- orthorhombic RhAu3Zn7 (No. 63): DFT-r2SCAN energy of formation -0.21 eV per atom
- tetragonal La2Pd3CuSb4 (No. 115): DFT-r2SCAN energy of formation -0.86 eV per atom
- Na3LiZn2H8 (P-3m1): DFT-r2SCAN energy of formation -0.24 eV per atom
- orthorhombic SrPdSb2 (No. 63): r2SCAN+rVV10 energy of formation -0.81 eV per atom
- monoclinic La6SeS5 (No. 12): r2SCAN+rVV10 energy of formation -2.43 eV per atom
- tetragonal V2RhPt9 (No. 123): DFT-r2SCAN energy of formation -0.36 eV per atom
- monoclinic UCuSb2 (No. 11): DFT-r2SCAN energy of formation -0.46 eV per atom
- monoclinic MgUCl6 (No. 12): r2SCAN+rVV10 energy of formation -2.16 eV per atom